First-principles data

We ran GGA-PBE on Ba2HfO4 (space group #139) (under an applied pressure of 4 GPa) and found that its bulk modulus B is 130 GPa.
We ran EAM (force field) on Co6PtNi (space group P-6m2) and found that its bulk modulus B is 197 GPa.
We ran GGA-PBE on In2PSb (space group #123) and found that its bulk modulus B is 56 GPa.
We ran BLYP on rock-salt LaAs (space group #225) and found that its bulk modulus B is 60 GPa. In the lab, it shows a bulk modulus of 92 GPa.